With DFT (PBEsol), we obtain for Cu(Mn) in MnFeNi2 (Pmmm) (1 in 8) a density of states within about 0.4 eV of the Fermi level of 0.982 states/eV per atom, a spin polarisation near the Fermi level of 4.66 %, a net spin moment of the cell of 4.507 μB and a largest spin moment on one atom of 2.850 μB.

With LAK, we obtain for AuCuSn2 (P-3m1) (remark: doubtful: the average over energy may be far from the value at the Fermi level itself, and can even change the other way) a density of states within about 0.4 eV of the Fermi level of 0.301 states/eV per atom.

With DFT-LDA, we obtain for S(P) (3-fold site) in Al5BN4P2 (P3m1) (1 in 8) a density of states within about 0.4 eV of the Fermi level of 0.161 states/eV per atom.

Calculations on L12 Pt3Ni (Pm-3m) with r2SCAN meta-GGA yield a density of states within about 0.4 eV of the Fermi level of 1.179 states/eV per atom and a largest spin moment on one atom of 1.115 μB.

Calculations on Zn substituting for Ni in Pt3NiAl4 (R3) (1 in 4) with r2SCAN meta-GGA yield a density of states within about 0.4 eV of the Fermi level of 0.139 states/eV per atom.

Calculations on V(Al)^{0} (next to 6 Al, 2 Ir, 2 Ni and 4 Ru) in Ru3IrNi2Al6 (P4mm) (24-atom cell) with DFT (PBEsol) yield a density of states within about 0.4 eV of the Fermi level of 0.523 states/eV per atom.

Calculations on Te(S) (site 3 of 4) in NbMoS4 (Cm) (1 in 24) with rVV10 yield a density of states within about 0.4 eV of the Fermi level of 0.550 states/eV per atom.

Calculations on Ni2B (dinickel boride) (I4/mcm) with optB88-vdW yield a density of states within about 0.4 eV of the Fermi level of 0.646 states/eV per atom.

Calculations on Pb(Ga) (next to 3 P and 1 Sb) in Ga2PSb (P3m1) (1 in 18) with r2SCAN meta-GGA yield a density of states within about 0.4 eV of the Fermi level of 0.111 states/eV per atom.

Calculations on Pt3Sn (Cmmm) (under -1.5% of biaxial strain in the (110) plane) with DFT (PBEsol) yield a density of states within about 0.4 eV of the Fermi level of 0.313 states/eV per atom.

With rev-vdW-DF2, we obtain for As(Ge) (9-fold site) in HfTiSiGe (Pm) (25% As) a density of states within about 0.4 eV of the Fermi level of 0.391 states/eV per atom.

With DFT (PBEsol), we obtain for Co2PdPt3Ni2 (Amm2) a density of states within about 0.4 eV of the Fermi level of 1.314 states/eV per atom, a spin polarisation near the Fermi level of -51.21 %, a largest spin moment on one atom of 1.881 μB and an energy of mixing from CoPt2Ni and CoPd2Ni in the Cmmm structure of -4.684 meV/atom.

Calculations on Mo3ReS8 (Cm) with r2SCAN+rVV10 (remark: doubtful) yield a density of states within about 0.4 eV of the Fermi level of 0.342 states/eV per atom.

With DFT (PBEsol), we obtain for Cu2Al3 (Immm) a density of states within about 0.4 eV of the Fermi level of 0.353 states/eV per atom.

Calculations on Sn(Al) (next to 6 Al and 6 Ti) in TiNbAlC (P-6m2) (12.5% Sn) with DFT (PBEsol) yield a density of states within about 0.4 eV of the Fermi level of 0.351 states/eV per atom.

With r2SCAN+rVV10, we obtain for Si2CGe (P3m1) a density of states within about 0.4 eV of the Fermi level of 0.121 states/eV per atom.

Calculations on MoAl5 (R-3c) with r2SCAN+rVV10 yield a density of states within about 0.4 eV of the Fermi level of 0.229 states/eV per atom.

With DFT (PBEsol), we obtain for Ta(Be)^{0} in Be2TaVB2 (P-6m2) (24-atom cell) a density of states within about 0.4 eV of the Fermi level of 0.379 states/eV per atom.

Calculations on LaAl6 (P4/nbm) with r2SCAN meta-GGA yield a density of states within about 0.4 eV of the Fermi level of 0.249 states/eV per atom.

Calculations on V(Si)^{0} (site 5 of 5) in SiC (silicon carbide) (Cm) (30-atom cell) with GFN1-xTB (tight binding) yield a density of states within about 0.4 eV of the Fermi level of 0.076 states/eV per atom.

Calculations on rock-salt gallium(III) arsenide with DFT (PBEsol) (remark: doubtful) yield a density of states within about 0.4 eV of the Fermi level of 0.486 states/eV per atom.

With DFT (PBEsol), we obtain for Ir4In5Ga3 (P-43m) a density of states within about 0.4 eV of the Fermi level of 0.474 states/eV per atom.

Calculations on Hf2Zr2TiN5 (Immm) with DFT (PBE) yield a density of states within about 0.4 eV of the Fermi level of 0.346 states/eV per atom.

Calculations on Pd2Au (Immm) with DFT (PBEsol) (remark: doubtful) yield a density of states within about 0.4 eV of the Fermi level of 1.065 states/eV per atom.

Calculations on AgC (P6_3/mmc) with r2SCAN meta-GGA yield a density of states within about 0.4 eV of the Fermi level of 0.269 states/eV per atom.

Calculations on Ti2HfCN2 (Immm) (under -0.8% of biaxial strain in the (100) plane (on the ordered crystal's own axes)) with DFT (PBE) yield a density of states within about 0.4 eV of the Fermi level of 0.317 states/eV per atom.

Calculations on PdNiGeSi (P2_1) with DFT (PBEsol) yield a density of states within about 0.4 eV of the Fermi level of 0.336 states/eV per atom.

Calculations on a neutral Hf vacancy (site 1 of 2) in Hf6C5 (C2/m) (33-atom cell) with DFT (PBEsol) yield a density of states within about 0.4 eV of the Fermi level of 0.266 states/eV per atom.

With DFT (PBE), we obtain for Pb substituting for Ti (next to 6 C) in Ti2CN (R-3m) (25% Pb) a density of states within about 0.4 eV of the Fermi level of 0.184 states/eV per atom.

With LAK, we obtain for Ge3Si7C2 (Cm) a density of states within about 0.4 eV of the Fermi level of 0.037 states/eV per atom.

With r2SCAN meta-GGA, we obtain for SnGe (P3m1) (remark: doubtful) a density of states within about 0.4 eV of the Fermi level of 0.045 states/eV per atom.

Calculations on L12 scandium trialuminide (Pm-3m) with r2SCAN meta-GGA yield a density of states within about 0.4 eV of the Fermi level of 0.300 states/eV per atom.